Within r²SCAN+rVV10//rev-vdW-DF2, SiH2Cl2 adsorbed on Ni/Si-terminated NiSi(111) precovered with 1.9 dmap per nm² (1.54 nm² cell, dmap: 1-dimethylamino-2-propoxide) (remark: the same calculation in rev-vdW-DF2 missed its lab check on clean surfaces; an adsorbed state may be short-lived; only a state on top of the layer, and a chemisorbed one may have been missed; the layer has a lower arrangement that the search missed) is found to have an adsorption energy (negative values indicate binding) of -0.34 eV.
Within r²SCAN+rVV10, NH2 adsorbed on bare Re(0001) (coverage 0.95 per nm², intact) (remark: this method missed its lab check) is found to have an E_ads (negative for stable adsorption) of -3.34 eV.
BCl₃ adsorbed on the clean adatom–rest-atom reconstructed Si(111)-(2×2) surface (intact molecule, surface coverage 0.65 nm^-2) was studied in HSE06-D3//r²SCAN+rVV10 (remark: the same calculation in r2SCAN+rVV10 missed its lab check; at best metastable, as a reacted form is lower in r2SCAN+rVV10), where its E_ads (negative for stable adsorption) equals -1.56 eV.
Within rev-vdW-DF2, Ti(N(CH3)2)2Cl2 adsorbed on Al-terminated γ-TiAl(110) precovered with 17.5 Al per nm² (1.37 nm² cell) (remark: this method missed its lab check on clean surfaces) is found to have an adsorption energy (negative values indicate binding) of -1.59 eV and a ΔE_ads relative to the clean surface (positive = weaker adsorption) of 0.73 eV.
acetic acid adsorbed on Ge(110), with one H on each top Ge atom (coverage 0.74 per nm², intact) was studied in r²SCAN+rVV10 (remark: not checked against measurements), where its E_ads (negative for stable adsorption) equals -0.27 eV.
SiH₃(NiPr₂) on amorphous HfO₂ (6.7 F per nm²) (intact molecule, surface coverage 0.84 nm^-2) was studied in ωB97M-V//r²SCAN+rVV10 (remark: not checked against measurements; one small patch, and a learned potential made the glass; the surface is metastable, as it has a lower form), where its E_ads (negative for stable adsorption) equals -1.34 eV.
Ru(EtCp)2 adsorbed on bare cubic TaN(100), distorted (intact molecule, surface coverage 0.65 nm^-2) was studied in vdW-DF2 (remark: the same calculation in r2SCAN+rVV10 missed its lab check; partly dissociated, with a bond stretched by over 18%; the thin slab distorts; the surface is metastable, as it has a lower form; a bond of the surface opens), where its E_ads (negative for stable adsorption) equals -1.09 eV.
Within RPBE//rev-vdW-DF2, AlH2(CH3) adsorbed on Al/Ru-terminated RuAl(110) (remark: the same calculation in rev-vdW-DF2 missed its lab check; a bond is so stretched that an adsorbate may be little more than its pieces) is found to have an adsorption energy (negative values indicate binding) of -3.37 eV and a formation energy E_f with respect to solid aluminum and gaseous CH₄ and H₂ of -1.82 eV.